## Ba2FeTaO6 [P4/mmm]
PBEsol results
remark: not the ground state
electronic DOS in a window of about ±0.4 eV centered on the Fermi energy: 0.214 states/eV per atom
degree of spin polarisation around E_F: -43.19 %
largest atomic spin magnetic moment: 3.251 μ_B

## Ti2Ga [I4/mmm], zirconium atom occupying a titanium lattice site, 1 in 18
r²SCAN+SOC results
electronic DOS in a window of about ±0.4 eV centered on the Fermi energy: 0.662 states/eV per atom

## YRuGa5 [P4/mmm]
HSE06 results
electronic DOS in a window of about ±0.4 eV centered on the Fermi energy: 0.283 states/eV per atom

## PdNi3Au3In3 [P3m1]
MS-B86bl results
electronic DOS in a window of about ±0.4 eV centered on the Fermi energy: 0.534 states/eV per atom

## Sn5Ge6C [Cm], neutral interstitial carbon, 36-atom cell
HSE06 results
electronic DOS in a window of about ±0.4 eV centered on the Fermi energy: 0.042 states/eV per atom

## Ba2Pd4As3Bi [C222], copper atom occupying a palladium lattice site (site 2 of 3), 1 in 12
r2SCAN results
electronic DOS in a window of about ±0.4 eV centered on the Fermi energy: 0.500 states/eV per atom

## CaAu6Ge2 [P4/mmm], neutral gold monovacancy (12-fold site), 36-atom cell
HSE06 results
electronic DOS in a window of about ±0.4 eV centered on the Fermi energy: 0.254 states/eV per atom

## fluorite-type CoSi2
LDA results
electronic DOS in a window of about ±0.4 eV centered on the Fermi energy: 0.371 states/eV per atom

## Ni2Ge [P-62m], neutral nickel monovacancy (12-fold site), 27-atom cell
optB88-vdW results
electronic DOS in a window of about ±0.4 eV centered on the Fermi energy: 0.464 states/eV per atom

## IrCo2Al3 [P4/mmm], neutral aluminum-on-cobalt antisite defect, 24-atom cell
PBEsol results
electronic DOS in a window of about ±0.4 eV centered on the Fermi energy: 0.401 states/eV per atom
degree of spin polarisation around E_F: 5.94 %
net spin magnetic moment per cell: 1.263 μ_B
largest atomic spin magnetic moment: 0.363 μ_B

## Ti2MoS6, 2D slab
r2SCAN results
remark: doubtful: the average over energy may be far from the value at the Fermi level itself, and can even change the other way
electronic DOS in a window of about ±0.4 eV centered on the Fermi energy: 0.589 states/eV per atom

## Ti3CS [Cmcm], neutral carbon monovacancy, 30-atom cell
PBEsol results
electronic DOS in a window of about ±0.4 eV centered on the Fermi energy: 0.519 states/eV per atom

## NbAu2 [P6/mmm]
rMS-RPBEl results
electronic DOS in a window of about ±0.4 eV centered on the Fermi energy: 0.353 states/eV per atom

## Ni4AuGa3 [P4/mmm], neutral gold-on-gallium antisite defect (site 1 of 3), 32-atom cell
HSE06 results
electronic DOS in a window of about ±0.4 eV centered on the Fermi energy: 0.341 states/eV per atom

## La3HfBi5 [P63/mcm], niobium atom occupying a hafnium lattice site, 1 in 4
PBEsol results
remark: doubtful
electronic DOS in a window of about ±0.4 eV centered on the Fermi energy: 0.378 states/eV per atom

## Sr5InGe2 [Fmmm], lead atom occupying an indium lattice site, 1 in 4
HSE06 results
electronic DOS in a window of about ±0.4 eV centered on the Fermi energy: 0.553 states/eV per atom

## Mg5AuZn2 [I4/mcm], mercury atom occupying a gold lattice site, 12.5% Hg
r²SCAN+SOC results
electronic DOS in a window of about ±0.4 eV centered on the Fermi energy: 0.300 states/eV per atom

## La2AuCu2 [P4/mbm]
r2SCAN results
electronic DOS in a window of about ±0.4 eV centered on the Fermi energy: 0.732 states/eV per atom

## Sn4S3Se3Te2 [Pm]
r²SCAN+D3(BJ) results
electronic DOS in a window of about ±0.4 eV centered on the Fermi energy: 0.182 states/eV per atom

## Ta2NbSb [P42/mmc], neutral tantalum-on-niobium antisite defect, 32-atom cell
r²SCAN+rVV10+SOC results
electronic DOS in a window of about ±0.4 eV centered on the Fermi energy: 0.494 states/eV per atom

## CaAg11Zn [P-1]
r²SCAN+D4 results
electronic DOS in a window of about ±0.4 eV centered on the Fermi energy: 0.297 states/eV per atom

## Ti3Ni4 [R-3], Fe substituting for Ni (8-fold site), 1 in 16
HSE12s results
electronic DOS in a window of about ±0.4 eV centered on the Fermi energy: 0.509 states/eV per atom

## InBSb2 [P3m1]
PBEsol results
electronic DOS in a window of about ±0.4 eV centered on the Fermi energy: 0.306 states/eV per atom

## Rh5Ge3 [Pbam]
PBEsol results
electronic DOS in a window of about ±0.4 eV centered on the Fermi energy: 0.536 states/eV per atom